Simulation summary

When Tl₄Hg₃CdCl₄ in I4̄2m is calculated with r²SCAN+SOC (remark: doubtful: it includes the strain energy of another functional's geometry), the formation energy is -0.67 eV per atom. When In₄N₃Sb in Pmm2 is calculated with r²SCAN+SOC, the formation energy is 0.10 eV per atom. We ran SCAN on V₂ZrHf₃N₆ in P6̄m2 (remark: doubtful: it includes the strain energy of another functional's geometry) and found that its formation energy is -1.50 eV per atom. When Zn₄ScY in C2/m is calculated with PET-OMat-S (machine-learned potential), the formation energy is -0.24 eV per atom. We ran GAM on BaSbO₂Cl in Cmcm and found that its formation energy is -2.00 eV per atom. When Pb4Sn2SeSTe4 in C2 is calculated with PET-OMAD-S (machine-learned potential), the formation energy is -0.38 eV per atom. We ran SCAN+rVV10 on CdSrO₂ in P3₁21 and found that its formation energy is -2.07 eV per atom. We ran DFT (LDA) on AlAg₃ in P6₃/mmc (remark: doubtful: it includes the strain energy of another functional's geometry) and found that its formation energy is -0.09 eV per atom. When KC₂O₂ in C2/m is calculated with DFT-PBEsol, the formation energy is -1.09 eV per atom. We ran DFT-HSE06 on Pt2PdGa in Fmmm and found that its formation energy is -0.61 eV per atom. We ran SOGGA on Sn₃CdZnO₈ in Cm (remark: doubtful: it includes the strain energy of another functional's geometry) and found that its formation energy is -1.55 eV per atom. When GeSi₄C in Cm is calculated with DFT (LDA) (remark: doubtful: it includes the strain energy of another functional's geometry), the formation energy is 0.20 eV per atom. When Cd₄SSe₃ in Pm is calculated with DFT-PBEsol, the formation energy is -0.58 eV per atom. We ran MS-PBEl on WSnBaO₆ in P312 and found that its formation energy is -2.17 eV per atom. When BaLaKF₆ in P3 is calculated with DFT-r2SCAN (remark: doubtful), the formation energy is -4.08 eV per atom. When AgPt₂Pd₂Sr in Imm2 is calculated with MS-B86bl (remark: doubtful: it includes the strain energy of another functional's geometry), the formation energy is -0.36 eV per atom. We ran SCAN on Zn₂Pt in I4/mmm and found that its formation energy is -0.37 eV per atom. When Al₃CoRh₂ in P3̄m1 is calculated with DFT-r2SCAN, the formation energy is -0.94 eV per atom. When GaZnRbBr₆ in P312 is calculated with r²SCAN+D3(BJ)+SOC, the formation energy is -1.33 eV per atom. We ran DFT-PBEsol on Mo₂Nb₂CN₂ in Imm2 and found that its formation energy is -0.66 eV per atom. We ran r²SCAN+SOC on MgSrBa₂S₄ in P2/m and found that its formation energy is -2.14 eV per atom. We ran DFT-PBEsol on GaAl₂Zr₆N₃ in C2/m and found that its formation energy is -1.18 eV per atom. We ran MACE-MPA-0 (machine-learned potential) on InSn₂N in R3̄m and found that its formation energy is 0.31 eV per atom. When Al₅P₃As₂ in I4̄m2 is calculated with DFT-PBEsol, the formation energy is -0.52 eV per atom.